Relaxed structures from a DFT study of one Cs atom on free-standing monolayer 1H-MoSe2 with a vacancy of one Mo and all its six Se neighbours

They can include metastable forms and reference structures, such as a clean host or a free molecule. Learned potentials proposed many of the starting structures, and made any amorphous part.

A slab (CsMo26Se48, net moment 1 μB), relaxed in r2SCAN+rVV10:
75
Lattice="14.8664 8.5831 0 -14.8664 8.5831 0 0 0 17" pbc="T T F"
Se 1.594 4.748 6.139
Se -1.599 4.755 6.138
Se -9.97 7.562 6.149
Se -3.336 13.437 6.144
Se 3.333 13.437 6.142
Se -8.187 4.728 6.189
Se -4.865 4.683 6.198
Se 4.861 4.683 6.204
Se 8.184 4.728 6.192
Se -6.61 7.606 6.201
Se 6.607 7.604 6.202
Se 9.971 7.562 6.151
Se -3.284 7.661 6.195
Se -0.001 7.71 6.183
Se 3.281 7.656 6.197
Se 8.381 10.448 6.199
Se -8.388 10.452 6.206
Se -4.982 10.51 6.204
Se 4.979 10.51 6.202
Se -1.62 10.636 6.209
Se 1.616 10.635 6.209
Se -11.931 10.251 6.259
Se 11.933 10.251 6.252
Se -0.001 13.823 6.267
Mo 4.77 2.757 7.84
Mo -1.326 2.946 7.791
Mo 1.326 2.952 7.815
Mo -9.856 5.692 7.847
Mo -6.539 5.672 7.843
Mo -3.249 5.71 7.83
Mo 3.245 5.707 7.836
Mo 6.538 5.673 7.848
Mo 0 5.758 7.828
Mo -11.65 8.19 7.847
Mo 11.652 8.184 7.849
Mo -8.31 8.545 7.845
Mo 8.307 8.547 7.845
Mo -4.957 8.586 7.848
Mo 4.954 8.587 7.847
Mo -1.641 8.668 7.844
Mo 1.638 8.668 7.843
Mo 10.089 11.335 7.83
Mo 6.689 11.413 7.847
Mo -3.317 11.514 7.846
Mo 3.314 11.514 7.844
Mo -1.956 14.564 7.85
Mo 1.954 14.565 7.847
Mo 9.853 5.692 7.85
Mo -6.69 11.414 7.85
Mo -0.001 11.671 7.851
Se -2.89 1.672 9.416
Se -11.971 10.247 9.431
Se 0 13.862 9.44
Se -8.182 4.727 9.503
Se -4.851 4.677 9.477
Se -1.574 4.72 9.5
Se 1.572 4.731 9.514
Se 4.85 4.682 9.484
Se 8.18 4.727 9.508
Se -9.969 7.567 9.537
Se -6.61 7.603 9.49
Se -3.279 7.642 9.489
Se 3.276 7.645 9.489
Se 6.608 7.606 9.491
Se 9.966 7.57 9.538
Se -0.002 7.694 9.489
Se 8.392 10.45 9.484
Se -8.394 10.45 9.486
Se -4.98 10.508 9.493
Se 4.978 10.51 9.49
Se -1.623 10.628 9.488
Se 1.621 10.628 9.487
Se -3.337 13.433 9.545
Se 3.334 13.434 9.542
Cs 0.004 17.156 10.862

A slab (CsMo26Se48, net moment 1 μB), relaxed in r2SCAN+rVV10:
75
Lattice="14.8664 8.5831 0 -14.8664 8.5831 0 0 0 17" pbc="T T F"
Se -1.565 4.752 6.141
Se 1.564 4.752 6.148
Se -9.958 7.591 6.136
Se 9.968 7.56 6.143
Se -3.332 13.438 6.149
Se 3.317 13.405 6.137
Se -8.191 4.728 6.182
Se -4.849 4.667 6.207
Se 4.857 4.678 6.205
Se 8.187 4.726 6.191
Se -6.597 7.597 6.195
Se -3.277 7.641 6.2
Se 3.282 7.64 6.199
Se 6.611 7.598 6.203
Se 0 7.713 6.186
Se 8.4 10.447 6.208
Se -8.381 10.453 6.202
Se -4.978 10.504 6.2
Se 4.992 10.493 6.194
Se -1.628 10.618 6.197
Se 1.622 10.612 6.196
Se -2.897 1.672 6.265
Se 2.912 1.709 6.256
Se -0.022 13.795 6.251
Mo -1.277 2.993 7.845
Mo 1.267 2.982 7.845
Mo -9.881 5.705 7.826
Mo -6.541 5.669 7.841
Mo -3.239 5.697 7.842
Mo 3.245 5.698 7.843
Mo 6.54 5.667 7.849
Mo 0 5.785 7.845
Mo 11.633 8.193 7.849
Mo -11.647 8.256 7.812
Mo -8.301 8.541 7.834
Mo 8.312 8.538 7.845
Mo -4.954 8.581 7.845
Mo 4.957 8.581 7.846
Mo -1.638 8.669 7.845
Mo 1.642 8.667 7.841
Mo -10.095 11.336 7.837
Mo -6.684 11.41 7.846
Mo 6.685 11.412 7.843
Mo -3.311 11.505 7.842
Mo 3.319 11.499 7.828
Mo -0.006 11.654 7.827
Mo -5.01 14.272 7.849
Mo 1.889 14.548 7.79
Mo -1.953 14.583 7.848
Mo -4.761 2.748 7.85
Se -2.864 1.654 9.438
Se 2.888 1.675 9.429
Se 0.004 13.83 9.414
Se -8.205 4.737 9.488
Se -4.852 4.674 9.485
Se 4.853 4.672 9.483
Se -1.566 4.755 9.54
Se 1.568 4.751 9.534
Se -9.984 7.581 9.512
Se -6.609 7.6 9.487
Se -3.277 7.641 9.488
Se 3.279 7.641 9.488
Se 6.609 7.6 9.491
Se 9.964 7.561 9.544
Se 0.002 7.718 9.502
Se -8.387 10.444 9.482
Se 8.392 10.448 9.486
Se -4.976 10.504 9.489
Se 4.977 10.507 9.487
Se -1.62 10.627 9.482
Se 1.623 10.628 9.474
Se -6.682 13.305 9.506
Se -3.328 13.43 9.537
Se 3.3 13.444 9.499
Cs -0.008 0.009 10.864

A slab (Mo26Se48), relaxed in r2SCAN+rVV10:
74
Lattice="14.8664 8.5831 0 -14.8664 8.5831 0 0 0 17" pbc="T T F"
Se -8.213 4.74 6.847
Se -1.598 4.726 6.814
Se 1.59 4.743 6.805
Se 8.192 4.732 6.842
Se -9.957 7.59 6.803
Se 9.966 7.568 6.799
Se -0.003 7.683 6.848
Se -3.334 13.435 6.795
Se 3.301 13.418 6.808
Se 2.974 1.718 6.916
Se -4.876 4.684 6.862
Se 4.872 4.695 6.857
Se -6.604 7.609 6.853
Se -3.282 7.641 6.852
Se 3.283 7.642 6.852
Se 6.612 7.61 6.854
Se 11.936 10.264 6.934
Se -8.364 10.458 6.857
Se -4.969 10.509 6.855
Se 4.973 10.504 6.853
Se 8.372 10.456 6.856
Se -1.627 10.61 6.854
Se 1.617 10.606 6.862
Se -0.01 13.792 6.933
Mo 4.809 2.777 8.5
Mo -1.335 2.953 8.499
Mo 1.369 2.968 8.5
Mo -9.894 5.712 8.5
Mo -6.556 5.683 8.5
Mo -3.253 5.702 8.5
Mo -0.003 5.741 8.5
Mo 3.252 5.705 8.5
Mo 6.548 5.681 8.5
Mo 9.858 5.695 8.5
Mo 11.632 8.177 8.5
Mo -11.603 8.284 8.5
Mo -8.298 8.549 8.5
Mo -4.952 8.585 8.5
Mo 1.641 8.648 8.5
Mo 4.953 8.585 8.5
Mo 8.308 8.551 8.5
Mo -1.643 8.655 8.5
Mo 10.067 11.343 8.5
Mo -6.673 11.417 8.5
Mo 6.671 11.418 8.5
Mo -3.307 11.511 8.5
Mo 3.312 11.505 8.5
Mo -0.014 11.631 8.5
Mo 1.899 14.522 8.5
Mo -1.972 14.559 8.5
Se 2.974 1.718 10.084
Se -4.876 4.684 10.138
Se 4.872 4.695 10.144
Se -6.604 7.609 10.147
Se -3.282 7.641 10.148
Se 3.283 7.642 10.148
Se 6.612 7.61 10.145
Se 11.936 10.264 10.066
Se -8.364 10.458 10.143
Se -4.969 10.509 10.145
Se 4.973 10.504 10.147
Se 8.372 10.456 10.143
Se -1.627 10.61 10.146
Se 1.617 10.606 10.138
Se -0.01 13.792 10.067
Se -8.213 4.74 10.153
Se -1.598 4.726 10.186
Se 1.59 4.743 10.195
Se 8.192 4.732 10.158
Se -9.957 7.59 10.197
Se 9.966 7.568 10.201
Se -0.003 7.683 10.152
Se -3.334 13.435 10.205
Se 3.301 13.418 10.192
